Computed values

FeCu$_{2}$Au [R$\bar{3}$m], in the FePd$_{2}$Au lattice; vdW-DF-cx; DOS near E$_{F}$ (about ±0.2 eV): 0.647 states/eV per atom; average Fermi velocity: 4.488 10⁵ m/s; spin polarization near E$_{F}$: -51.85 %; maximum atom-resolved spin moment: 2.828 μB
RhCo$_{2}$Ir$_{2}$Al$_{5}$ [P4/mmm], in the RhCo$_{2}$Ni$_{2}$Al$_{5}$ lattice; DFT (PBEsol); DOS near E$_{F}$ (about ±0.2 eV): 0.275 states/eV per atom; spin polarization near E$_{F}$: 4.76 %; Hill-averaged shear modulus G$_{H}$: 147.3 GPa; aggregate Young's modulus Y (VRH): 375.0 GPa; elastic stiffness coefficient c$_{11}$: 449.9 GPa; elastic stiffness coefficient c$_{12}$: 192.7 GPa
Ga3AlN2As2 [Pm], +2% biaxial strain in the (001) plane, other dimensions held; DFT (PBEsol); DOS near E$_{F}$ (about ±0.2 eV): 0.040 states/eV per atom; strain energy per atom: 8.437 meV per atom; ⟨σ$_{∥}$⟩ (tension positive): 4.111 GPa
CoNiCu [P3m1]; optB88-vdW; DOS near E$_{F}$ (about ±0.2 eV): 1.049 states/eV per atom; average Fermi velocity: 3.027 10⁵ m/s; spin polarization near E$_{F}$: -67.06 %; maximum atom-resolved spin moment: 1.511 μB
Mn$_{3}$CoAl$_{4}$ [P4/mmm]; MS0; DOS near E$_{F}$ (about ±0.2 eV): 0.405 states/eV per atom; spin polarization near E$_{F}$: -31.62 %; maximum atom-resolved spin moment: 2.658 μB
LaAuZnSb2 [P3m1], on the lattice of LaAuZnAs2; DFT (r2SCAN); DOS near E$_{F}$ (about ±0.2 eV): 0.081 states/eV per atom
LaNiRuSn$_{2}$ [P4/nmm]; hybrid DFT (HSE06); DOS near E$_{F}$ (about ±0.2 eV): 0.407 states/eV per atom
Nb$_{4}$CdGaC$_{2}$ [P$\bar{6}$m2]; DFT (PBEsol); DOS near E$_{F}$ (about ±0.2 eV): 0.384 states/eV per atom